Simulation summary

Crystal; Symmetry; System; Method; Remark; Result
non-crystalline In–Ga–Zn oxide with [In]:[Ga]:[Zn] = 1:3:6; -; "O atom (bonded to 1 Ga and 3 Zn; 3.88 Å from the defect) at interstitial H (charge -1; as a hydroxyl; nearest metals Zn at 2.3 Å, Zn at 2.4 Å, Ga at 2.4 Å, Zn at 2.7 Å and Zn at 2.9 Å)"; HSE06 on r²SCAN geometries; "such values missed their lab check; a learned potential made the glass; metals trap two of the electrons, and in HSE06 such forms are almost never as stable as charge +1; the sign means little, as η is near 1"; nuclear quadrupole coupling constant C_Q of ¹⁷O -2.77 MHz
bridged organosilica glass (SiCOH) with 25% CH2 and 75% O bridges (simulated as Si32C16O48H32); -; one triplet O2 molecule, guest at the saddle point, in the migration bottleneck of one glass model, centred 1.78 Å from the nearest atom before gas insertion, tightest contact O to H 2.22 Å; r²SCAN+rVV10; "the glass is a bond-switching model; the search can miss sites where the gas takes an electron or reacts"; "highest harmonic normal-mode frequency of the gas species with the glass network fixed 1630 cm-1; 2nd highest guest harmonic frequency in the frozen-host approximation 190 cm-1; 3rd highest harmonic vibrational wavenumber of the guest in the rigid glass 160 cm-1; guest harm. vib. freq. (4th highest, glass fixed) 100 cm-1; guest harm. vib. freq. (5th highest, glass fixed) 80 cm-1"
bare Mo(110) surface; -; "reaction GaMe3 → GaMe2* + Me* (GaMe3 = trimethylgallium) at a full inhibitor layer of butanethiol (bound by BuSH → C4H9S* + ½ H2; 5.9 per nm²), surface cell area 1.54 nm²"; optB88-vdW//r²SCAN+rVV10; "not checked against measurements; a higher saddle may lie on the way; the inhibitors move aside, over an unknown barrier; the top may be a constrained point on the way into the layer"; apparent barrier (transition state vs. separated reactants) 2.10 eV
gaseous Mn(allyl)⁺; -; cation of: (allyl)manganese; ωB97M-V//ωB97X-D3(BJ); -; ground-state spin multiplicity (2S + 1) 6
antipolar orthorhombic (Pbca) Hf0.5Zr0.5O2 with Y on 3.12% of the cation sites, Ga on 3.12% of the cation sites and compensating vacancies on 1.56% of the O sites; -; stress-free, one quasi-random Hf15Zr15YGaO63 cell; r²SCAN+rVV10; not checked against measurements; "shortest lattice parameter of the pseudocubic cell 5.019 angstrom; length of the middle pseudocubic axis 5.078 angstrom; long-axis lattice parameter of the pseudocubic cell 5.235 angstrom"
amorphous Ga-Zn oxide (Ga:Zn = 1:5); -; "O atom (bonded to 1 Ga and 3 Zn; 3.85 Å from the defect) at an O vacancy (charge 0; the missing O was bonded to 1 Ga and 2 Zn; nearest metals Ga at 1.6 Å, Zn at 1.7 Å, Zn at 2.4 Å, Zn at 2.8 Å and Zn at 2.8 Å)"; LAK on r²SCAN geometries; "such values missed their lab check; a learned potential made the glass"; nuclear quadrupole coupling constant C_Q of ¹⁷O -2.87 MHz
short-circuited IrAl/PbTiO3/IrAl (001) heterostructure with Ir-terminated IrAl and with PbTiO3 in the tetragonal P4mm phase; -; 16 cation planes thick, ending in TiO2 below and PbO above, CsCl-type IrAl strained to fit the film, abrupt single-domain model, polarized toward the top interface; LDA on r²SCAN+rVV10 geometries; "not checked against measurements; the electrode is strained by up to 8.3%"; electric field across the film thickness (negative when opposing the polarisation) -0.1 MV/cm
the gas-phase dissociative ionization e⁻ + SnH(OMe) → Sn(OMe) + H⁺ + 2 e⁻; -; -; B2GP-PLYP-D3(BJ)//ωB97X-D3(BJ); not checked against measurements; reaction threshold energy from thermochemistry at 0 K 16.16 eV
rutile TiO2; P42/mnm; interstitial Au, in the growth that favours it most, with chemical potentials relative to the elements of 0 eV for Au; r²SCAN with HSE06 band edges; "a lower state may be missing; not checked against measurements"; "E_form at the VBM (q = +4) -2.13 eV; E_form at the VBM (q = +3) -0.94 eV; E_form at the VBM (q = +2) 1.09 eV; E_form at the VBM (q = +1) 2.80 eV; midgap formation energy 4.13 eV"
gas-phase dissociative electron attachment e⁻ + HfMeCl3 → HfCl3⁻ + CH3; -; -; r²SCAN-D4//ωB97X-D3(BJ); not checked against measurements; reaction threshold energy from thermochemistry at 0 K 2.09 eV
gas-phase dissociative electron attachment e⁻ + AcOnBu → nBu + OAc⁻; -; parent molecule: butyl acetate; r²SCAN-D4//ωB97X-D3(BJ); not checked against measurements; reaction threshold energy from thermochemistry at 0 K 0.40 eV
gaseous W(CF3)Cl5⁻; -; doublet, anion of: pentachloro(trifluoromethyl)tungsten; ωB97X-D3(BJ); -; θ_max(Cl–W–Cl) 177 degrees
α-PbO2-type TiO2 with 2 N for O and 1 O vacancy in 16 formula units; -; relaxed to zero stress, lowest-energy configuration sampled; DFT-LDA; "the same calculation in r2SCAN+rVV10 missed its lab check; these methods wrongly put other TiO2 phases below rutile; the α-PbO2-type cell's phonons weren't tested"; ΔE vs. rutile -11.9 meV per formula unit
gas-phase reaction of Mo(CO)5 with HI giving the oxidative-addition product MoHI(CO)5; -; -; ωB97X-D3(BJ); -; "I···H separation in the product after cleavage of this bond 4.27 angstrom; MBO of the broken I–H bond in the product 0.00; length of the new molybdenum–iodine bond in the reaction product 2.77 angstrom; Mayer's bond order for the new molybdenum-iodine bond in the reaction product 1.00; length of the new molybdenum–hydrogen bond in the reaction product 1.69 angstrom; Mayer's bond order for the new molybdenum-hydrogen bond in the reaction product 0.70"
aqueous complexation reaction [Ga(H2O)6]³⁺ + H3SiO4⁻ = [Ga(H3SiO4)(H2O)5]²⁺ + H2O; -; ligand, in any protonation state: silicate; LC-ωPBE-D3(BJ)/SMD//B3LYP-D4 with no outer waters; "the same calculation in ωB97M-V/SMD missed its lab check; the method's mean absolute error on like measurements is 8.8 log units"; log10 of the stability constant at 25 °C 20.0
bare AlN(10-10); -; "surface N atom (bonded to 3 Al, and to Ga of the adsorbate; 0.1 Å above the adsorbate-free surface's top heavy atom) beside intact adsorbed GaMe3, coverage 1.08 per nm²"; r²SCAN+rVV10; "partly dissociated, with a bond stretched by over 18%; at best metastable, as a reacted form is lower"; "shortest N–Al bond length 1.82 angstrom; longest N–Al bond length 1.92 angstrom; r(N_surf–Ga_ads) 1.97 angstrom"
Rb–Zr pair (neutral atoms, isolated); -; lowest electronic state found, unrestricted calculation; scalar-relativistic MP2; unlike r2SCAN's; "excess of α over β electrons at an interatomic distance of 0.7 Å 1; excess of α over β electrons at an interatomic distance of 1 Å 1"
amorphous InGaZnO4 (cooled at 270 K/ps); -; "O atom (bonded to 2 Ga and 1 Zn; 2.87 Å from the defect) at an O vacancy holding one H (charge -1; as H on metal; the missing O was bonded to 2 In, 1 Ga and 1 Zn; nearest metals In at 1.9 Å, Ga at 1.9 Å, Zn at 2.0 Å, In at 2.7 Å and Ga at 3.6 Å)"; r²SCAN; "not checked against measurements; a learned potential made the glass; it may ionize in a larger cell; metals trap two of the electrons, and in HSE06 such forms are almost never as stable as charge +1; without the cell's charged background, about 0.2 eV higher per unit of positive charge; with the core hole its sign may differ"; "initial-state ΔBE(O 1s) vs. the O mean in the defect-free film 0.13 eV; initial-state oxygen 1s core-electron binding energy minus that of the same atom without the defect -0.13 eV"
the product complex of the gas-phase silylation NiCp2 + SiH4 → Ni(SiH3)Cp + CpH; -; triplet; ωB97X-D3(BJ); -; "scissile Ni–C bond distance 2.52 angstrom; Mayer bond order (MBO) of the Ni–C bond cleaved during the reaction 0.40; scissile H–Si bond distance 2.74 angstrom; Mayer bond order (MBO) of the H–Si bond cleaved during the reaction 0.00; Ni-Si internuclear distance for the bond formed in going from reactants to products 2.34 angstrom; Ni-Si MBO (bond formed on reaction) 0.89"
single Sn atom on freestanding pristine monolayer 1T-HfSe2; -; -; r²SCAN+rVV10; "not checked against measurements; may not be converged; assumes that the spin changes freely"; out-of-plane migration barrier through the layer from the landing site 3.50 eV
Si; -; substitutional selenium, charge +1, spin 1/2, about Td symmetry, nucleus: Se with 4 Si at 2.51 to 2.54 Å, part of the defect, 2.51 Å from the atom with the most spin; PBEsol on HSE06 geometries; "the isotropic part lacks core polarization; in a test radical the isotropic part was over 25% off the all-electron value"; "A_iso(⁷⁷Se) 1418 MHz; ⁷⁷Se dipolar hyperfine constant T (A∥ = A_iso + 2T) 0.00 MHz"
In_Mo in free-standing monolayer 2H-MoS2; -; -; r²SCAN+rVV10 + spin-orbit coupling; "its spin or shape changed in this method; such values missed their lab check"; "(0/-) acceptor level above the valence band 1.08 eV; (0/-) acceptor level below the conduction band 0.65 eV; position of the 0/-1 defect transition level relative to E_vac -5.05 eV; (-/2-) double acceptor level above the valence band 2.02 eV; (-/2-) double acceptor level below the conduction band -0.29 eV; position of the -1/-2 defect transition level relative to E_vac -4.11 eV"
aluminum–ligand bond scission Al(N(CH3)2)Cl2* → AlCl2* + N(CH3)2* on Al/Co-terminated CoAl(110); -; -; RPBE//rev-vdW-DF2; -; "transition-state energy relative to the adsorbed reactant 0.64 eV; transition-state level on the energy profile, with the gas-phase reactant as zero -0.30 eV"
free-standing (100) film of 6 cation layers cut from body-centred tetragonal (P42/mnm) GaN; -; indices based on a 5.5 × 5.5 × 3.2 Å unit cell, 2×1 supercell, coverage of 2 HF per 35 Å² on each side; r²SCAN+rVV10; not checked against measurements; "cation interlayer relaxation Δd_1,2 vs. bulk (counted from the surface inward, top and bottom averaged) 1.1 %; cation interlayer relaxation Δd_2,3 vs. bulk (counted from the surface inward, top and bottom averaged) 0.2 %; cation interlayer relaxation Δd_3,4 vs. bulk (counted from the surface inward, top and bottom averaged) 0.0 %"
a-HfO2 (6.7 OH/nm²); -; "reaction [I]* + Hf(NMe2)4 → NMe2* + [I]Hf(NMe2)3 (Hf(NMe2)4 = tetrakis(dimethylamido)hafnium) at a full inhibitor layer of iodoethane (bound by EtI → C2H5* + I*; 1.7 per nm²), surface cell area 1.19 nm², p = 10 Pa"; transition-state theory on ωB97M-V//r²SCAN+rVV10; "not checked against measurements; crowded by its periodic images; from a constrained structure, not a true saddle; one patch of a glass that a learned potential made; other bonds change too; the adsorbed product is only the whole precursor, with a bridging ligand; the constraint may raise the top; with estimated vibrations"; "lg(r_net / s⁻¹) per site, competing pathways excluded, T = 150 °C -2.9; lg(r_net / s⁻¹) per site, competing pathways excluded, T = 250 °C -3.8; lg(r_net / s⁻¹) per site, competing pathways excluded, T = 350 °C -4.5"
bare Cu(111); -; reaction pyridine → C5H4N* + H* (by C-H scission), 0.88 nm² cell, gas at 10 Pa; transition-state theory on r²SCAN+rVV10; "this method missed its lab check on sticking probabilities; assumes that the H is carried off"; "lg(r_net / s⁻¹) per site, competing pathways excluded, T = 150 °C 0.2; lg(r_net / s⁻¹) per site, competing pathways excluded, T = 250 °C 0.2; lg(r_net / s⁻¹) per site, competing pathways excluded, T = 350 °C 0.3; lg(r_net / s⁻¹) per site, competing pathways excluded, T = 450 °C 0.3"
bare (10-10) surface of wurtzite ZnO; -; reaction Hf(NEtMe)4 → Hf(NEtMe)3* + NEtMe* (dissociative adsorption), 1.34 nm² supercell; RPBE//r²SCAN+rVV10; "not checked against measurements; charge probably enters the slab's conduction band, so it's sensitive to the k-mesh and method; other bonds change too"; E_rxn (product vs. separated reactants) 0.65 eV
unsupported 4-cation-layer ZrO2 (100) slab cleaved from the monoclinic P21/c phase; -; zero adsorbate coverage; r²SCAN+rVV10; "not checked against measurements; the k-mesh can miss a band edge"; electron affinity measured from the bulk E_C to the mean of the two surface vacuum levels 3.63 eV
gaseous [LiI]2; -; name: lithium iodide dimer; CCSD(T)//ωB97X-D3(BJ); not checked against measurements; "vertical ionization energy 9.24 eV; AIE (cation rearranges) 8.40 eV; vertical first electron affinity 0.20 eV; AEA (anion rearranges) 0.39 eV; vertical detachment energy (VDE) of the structurally rearranged anion 1.51 eV"
bare TiN(100) surface; -; "bis(tert-butylimido)bis(dimethylamido)molybdenum adsorbed on a full inhibitor layer of pyridine (bound by pyridine → C5H4N* + ½ H2; 4.5 per nm²), surface cell area 1.78 nm², p = 10 Pa"; transition-state theory on optB88-vdW//r²SCAN+rVV10; "not checked against measurements; with estimated vibrations"; log10(θ) at adsorption-desorption equilibrium for the intact molecule, 250 °C, reactions ignored -7.4
the aqueous cleavage of the Si-C bond of SiF3-CH3 (a cluster model of a low-k organosilicate) by HF; -; no further explicit waters, etchant at 1 mol/L, direct path with no adduct; DLPNO-CCSD(T)/CBS//B3LYP-D4 plus ωB97M-V/SMD solvation; "this method missed its lab check; the change with temperature is unreliable"; common logarithm of the transition-state theory (TST) rate per bond per second in 1 molar etchant at 80 °C -15.2
reaction Ti(CH3C(CH3)O)* → Ti* + CH3C(CH3)O* on Si-terminated C54-TiSi2(111); -; -; r²SCAN+rVV10//rev-vdW-DF2; this method puts whole depositions too far uphill; energy of reaction with all species adsorbed separately 0.79 eV